{"formula": "HfZrIr2Co2Pb2", "sg": "P-4m2", "xc": "MACE-MPA-0 (machine-learned potential)", "elastic constant C44 [GPa]": 59.21, "polycrystalline Poisson's ratio ν (Hill average)": 0.385, "polycrystalline P-wave velocity [km/s]": 4.032, "polycrystalline transverse sound velocity [km/s]": 1.743, "θ_D from the mean sound velocity [K]": 226.8}
{"formula": "trigonal In3Al3P4As2", "sg": "P3m1, trigonal", "xc": "GFN1-xTB (tight binding)", "elastic constant C44 [GPa]": 21.93, "polycrystalline Poisson's ratio ν (Hill average)": 0.343, "H_V (empirical estimate) [GPa]": 3.479, "polycrystalline P-wave velocity [km/s]": 4.859, "polycrystalline transverse sound velocity [km/s]": 2.377, "θ_D from the mean sound velocity [K]": 276.6}
{"formula": "Fe5Sn7", "sg": "I4mm", "xc": "MACE-MPA-0 (machine-learned potential)", "elastic constant C44 [GPa]": 35.84, "polycrystalline Poisson's ratio ν (Hill average)": 0.294, "polycrystalline P-wave velocity [km/s]": 4.037, "polycrystalline transverse sound velocity [km/s]": 2.179, "θ_D from the mean sound velocity [K]": 271.6}
{"formula": "rhombohedral Cd6HgTe7", "sg": "R3m, rhombohedral", "xc": "Stillinger-Weber (force field)", "elastic constant C44 [GPa]": 17.31, "polycrystalline Poisson's ratio ν (Hill average)": 0.305, "polycrystalline P-wave velocity [km/s]": 3.317, "polycrystalline transverse sound velocity [km/s]": 1.756, "θ_D from the mean sound velocity [K]": 180.5}
{"formula": "trigonal Ta2TiSiC4", "sg": "P3m1, trigonal", "xc": "PET-MAD-S 1.6 (machine-learned potential)", "elastic constant C44 [GPa]": 91.00, "polycrystalline Poisson's ratio ν (Hill average)": 0.314, "polycrystalline P-wave velocity [km/s]": 6.285, "polycrystalline transverse sound velocity [km/s]": 3.276, "θ_D from the mean sound velocity [K]": 465.4}
{"formula": "trigonal GaAlAsSb", "sg": "P3m1, trigonal", "case": "in the GaAlPSb lattice", "xc": "LDA", "elastic constant C44 [GPa]": 28.40, "polycrystalline Poisson's ratio ν (Hill average)": 0.301, "polycrystalline P-wave velocity [km/s]": 4.973, "polycrystalline transverse sound velocity [km/s]": 2.652, "θ_D from the mean sound velocity [K]": 306.3}
{"formula": "MgPbSnTe3", "sg": "P3m1", "xc": "MACE-MPA-0 (machine-learned potential)", "elastic constant C44 [GPa]": 29.58, "polycrystalline Poisson's ratio ν (Hill average)": 0.277, "polycrystalline P-wave velocity [km/s]": 3.273, "polycrystalline transverse sound velocity [km/s]": 1.819, "θ_D from the mean sound velocity [K]": 190.5}
{"formula": "Hg2STe", "sg": "I-42d", "xc": "r2SCAN", "elastic constant C44 [GPa]": 21.96, "polycrystalline Poisson's ratio ν (Hill average)": 0.367, "polycrystalline P-wave velocity [km/s]": 2.961, "polycrystalline transverse sound velocity [km/s]": 1.359, "θ_D from the mean sound velocity [K]": 145.8}
{"formula": "trigonal LaScCu2O4", "sg": "P-3m1, trigonal", "xc": "SevenNet-l3i5 (machine-learned potential)", "elastic constant C44 [GPa]": 10.54, "polycrystalline Poisson's ratio ν (Hill average)": 0.394, "polycrystalline P-wave velocity [km/s]": 5.265, "polycrystalline transverse sound velocity [km/s]": 2.200, "θ_D from the mean sound velocity [K]": 295.0}
{"formula": "tetragonal Ti6CoCu", "sg": "I4/mmm, tetragonal", "xc": "EAM (force field)", "elastic constant C44 [GPa]": 80.07, "polycrystalline Poisson's ratio ν (Hill average)": 0.362, "polycrystalline P-wave velocity [km/s]": 5.522, "polycrystalline transverse sound velocity [km/s]": 2.564, "θ_D from the mean sound velocity [K]": 340.4}
{"formula": "rhombohedral Sc4PtZnAlGa", "sg": "R3m, rhombohedral", "xc": "PET-OMat-S (machine-learned potential)", "elastic constant C44 [GPa]": 21.28, "polycrystalline Poisson's ratio ν (Hill average)": 0.346, "polycrystalline P-wave velocity [km/s]": 4.599, "polycrystalline transverse sound velocity [km/s]": 2.234, "θ_D from the mean sound velocity [K]": 280.6}
{"formula": "AgYF4", "sg": "P4/mmm", "xc": "PET-MAD-S 1.6+D3(BJ) (machine-learned potential)", "elastic constant C44 [GPa]": 27.60, "polycrystalline Poisson's ratio ν (Hill average)": 0.312, "polycrystalline P-wave velocity [km/s]": 5.112, "polycrystalline transverse sound velocity [km/s]": 2.671, "θ_D from the mean sound velocity [K]": 369.3}
{"formula": "tetragonal TiNbW2Ru4Co8", "sg": "I4mm, tetragonal", "xc": "SevenNet-l3i5 (machine-learned potential)", "elastic constant C44 [GPa]": 100.2, "polycrystalline Poisson's ratio ν (Hill average)": 0.389, "polycrystalline P-wave velocity [km/s]": 5.214, "polycrystalline transverse sound velocity [km/s]": 2.222, "θ_D from the mean sound velocity [K]": 319.7}
{"formula": "tetragonal AlW8", "sg": "I4/mmm, tetragonal", "xc": "EAM (force field)", "elastic constant C44 [GPa]": 131.6, "polycrystalline Poisson's ratio ν (Hill average)": 0.283, "polycrystalline P-wave velocity [km/s]": 4.957, "polycrystalline transverse sound velocity [km/s]": 2.727, "θ_D from the mean sound velocity [K]": 358.3}
{"formula": "tetragonal ZrCu8", "sg": "I4/mmm, tetragonal", "xc": "EAM (force field)", "elastic constant C44 [GPa]": 62.55, "polycrystalline Poisson's ratio ν (Hill average)": 0.341, "polycrystalline P-wave velocity [km/s]": 4.202, "polycrystalline transverse sound velocity [km/s]": 2.064, "θ_D from the mean sound velocity [K]": 298.3}
{"formula": "trigonal La2CCl2", "sg": "P-3m1, trigonal", "xc": "MACE-MPA-0+D3(BJ) (machine-learned potential)", "elastic constant C44 [GPa]": 14.70, "polycrystalline Poisson's ratio ν (Hill average)": 0.300}
{"formula": "tetragonal Ni6IrCo", "sg": "P4/mmm, tetragonal", "xc": "MACE-MPA-0 (machine-learned potential)", "elastic constant C44 [GPa]": 137.6, "polycrystalline Poisson's ratio ν (Hill average)": 0.306, "polycrystalline P-wave velocity [km/s]": 5.868, "polycrystalline transverse sound velocity [km/s]": 3.104, "θ_D from the mean sound velocity [K]": 457.9}
{"formula": "trigonal Pb2Cd3SnTe6", "sg": "P3m1, trigonal", "xc": "PBEsol", "elastic constant C44 [GPa]": 30.64, "polycrystalline Poisson's ratio ν (Hill average)": 0.305, "polycrystalline P-wave velocity [km/s]": 3.254, "polycrystalline transverse sound velocity [km/s]": 1.724, "θ_D from the mean sound velocity [K]": 185.2}
{"formula": "tetragonal ZnHg4S2Se3", "sg": "I-4m2, tetragonal", "xc": "SevenNet-l3i5 (machine-learned potential)", "elastic constant C44 [GPa]": 19.92, "polycrystalline Poisson's ratio ν (Hill average)": 0.364, "polycrystalline P-wave velocity [km/s]": 3.089, "polycrystalline transverse sound velocity [km/s]": 1.429, "θ_D from the mean sound velocity [K]": 158.5}
{"formula": "tetragonal Nb8Re", "sg": "I4/mmm, tetragonal", "xc": "MACE-MPA-0 (machine-learned potential)", "elastic constant C44 [GPa]": 8.52, "polycrystalline Poisson's ratio ν (Hill average)": 0.431, "polycrystalline P-wave velocity [km/s]": 4.977, "polycrystalline transverse sound velocity [km/s]": 1.736, "θ_D from the mean sound velocity [K]": 225.3}
{"formula": "tetragonal K3OsS4", "sg": "I4/mmm, tetragonal", "xc": "MACE-MPA-0 (machine-learned potential)", "remark": "doubtful: it relaxed to a cell whose proportions differ from the given one's by over 8%", "elastic constant C44 [GPa]": 4.88, "polycrystalline Poisson's ratio ν (Hill average)": 0.310, "polycrystalline P-wave velocity [km/s]": 3.416, "polycrystalline transverse sound velocity [km/s]": 1.791, "θ_D from the mean sound velocity [K]": 188.8}
{"formula": "NaBa3Ta2O9", "sg": "P-3m1", "xc": "MACE-MPA-0 (machine-learned potential)", "elastic constant C44 [GPa]": 32.78, "polycrystalline Poisson's ratio ν (Hill average)": 0.308, "polycrystalline P-wave velocity [km/s]": 4.763, "polycrystalline transverse sound velocity [km/s]": 2.507, "θ_D from the mean sound velocity [K]": 337.7}
{"formula": "hexagonal HfTiAl", "sg": "P63/mmc, hexagonal", "xc": "MACE-MPA-0 (machine-learned potential)", "elastic constant C44 [GPa]": 63.90, "polycrystalline Poisson's ratio ν (Hill average)": 0.293, "polycrystalline P-wave velocity [km/s]": 5.324, "polycrystalline transverse sound velocity [km/s]": 2.882, "θ_D from the mean sound velocity [K]": 364.4}
{"formula": "trigonal Ba2CaS3", "sg": "P-3m1, trigonal", "xc": "PET-OMAD-S (machine-learned potential)", "elastic constant C44 [GPa]": 37.68, "polycrystalline Poisson's ratio ν (Hill average)": 0.259, "polycrystalline P-wave velocity [km/s]": 4.619, "polycrystalline transverse sound velocity [km/s]": 2.635, "θ_D from the mean sound velocity [K]": 285.4}
{"formula": "tetragonal Ru4CoAl5", "sg": "P4/mmm, tetragonal", "xc": "MACE-MPA-0 (machine-learned potential)", "elastic constant C44 [GPa]": 117.0, "polycrystalline Poisson's ratio ν (Hill average)": 0.241, "polycrystalline P-wave velocity [km/s]": 6.801, "polycrystalline transverse sound velocity [km/s]": 3.972, "θ_D from the mean sound velocity [K]": 554.3}
{"formula": "rhombohedral BaPbBr", "sg": "R-3m, rhombohedral", "xc": "rev-vdW-DF2", "elastic constant C44 [GPa]": 19.32, "polycrystalline Poisson's ratio ν (Hill average)": 0.319}
{"formula": "tetragonal Cd4ZnS5", "sg": "I-4m2, tetragonal", "xc": "PET-MAD-S 1.6+D3(BJ) (machine-learned potential)", "elastic constant C44 [GPa]": 25.49, "polycrystalline Poisson's ratio ν (Hill average)": 0.375, "polycrystalline P-wave velocity [km/s]": 4.319, "polycrystalline transverse sound velocity [km/s]": 1.931, "θ_D from the mean sound velocity [K]": 225.7}
{"formula": "Ba2NbO4", "sg": "I4/mmm", "xc": "SevenNet-0 (machine-learned potential)", "elastic constant C44 [GPa]": 33.39, "polycrystalline Poisson's ratio ν (Hill average)": 0.293, "polycrystalline P-wave velocity [km/s]": 4.719, "polycrystalline transverse sound velocity [km/s]": 2.551, "θ_D from the mean sound velocity [K]": 331.1}
{"formula": "tetragonal Re3Pt12Cu", "sg": "P4/mmm, tetragonal", "xc": "SevenNet-0 (machine-learned potential)", "elastic constant C44 [GPa]": 61.58, "polycrystalline Poisson's ratio ν (Hill average)": 0.417, "polycrystalline P-wave velocity [km/s]": 4.022, "polycrystalline transverse sound velocity [km/s]": 1.515, "θ_D from the mean sound velocity [K]": 206.7}
{"formula": "tetragonal Ti2MoSn", "sg": "P42/mmc, tetragonal", "xc": "PET-OMat-S (machine-learned potential)", "remark": "doubtful: the cell is unstable against strain in DFT", "elastic constant C44 [GPa]": 47.06, "polycrystalline Poisson's ratio ν (Hill average)": 0.320, "polycrystalline P-wave velocity [km/s]": 5.474, "polycrystalline transverse sound velocity [km/s]": 2.817, "θ_D from the mean sound velocity [K]": 362.9}
{"formula": "tetragonal Sr4CuAuBi2", "sg": "P4/mmm, tetragonal", "xc": "MACE-MPA-0 (machine-learned potential)", "elastic constant C44 [GPa]": 12.61, "polycrystalline Poisson's ratio ν (Hill average)": 0.259, "polycrystalline P-wave velocity [km/s]": 2.684, "polycrystalline transverse sound velocity [km/s]": 1.532, "θ_D from the mean sound velocity [K]": 159.6}
{"formula": "hexagonal SrGa2As2", "sg": "P63/mmc, hexagonal", "xc": "r2SCAN", "elastic constant C44 [GPa]": 42.34, "polycrystalline Poisson's ratio ν (Hill average)": 0.217, "polycrystalline P-wave velocity [km/s]": 4.668, "polycrystalline transverse sound velocity [km/s]": 2.806, "θ_D from the mean sound velocity [K]": 318.4}